First-principles data

compound & system & method & remark & result \\
\hline
InGaZnO4 quenched into the amorphous state at 270 K ps⁻¹ & metal with a share of the trapped electrons at interstitial H (charge -1; with two electrons trapped on metals) & r²SCAN & such values missed their lab check, which had only other elements; a learned potential made the glass; some sites may ionize in a larger cell; some sites aren't minima in HSE06; some sites include a lasting rearrangement of the glass; most sites are probably less stable than at charge +1 & unsigned ¹¹⁵In QCC (C_Q), avg. of the 4 sites with In–O CN of 5 246 MHz \\
AlH2I_ads → AlH2_ads + I_ads on aluminum-terminated theta-phase CuAl2(001) & - & RPBE//rev-vdW-DF2 & this method puts whole depositions too far uphill & reaction energy at infinite separation of the adsorbed species -0.02 eV \\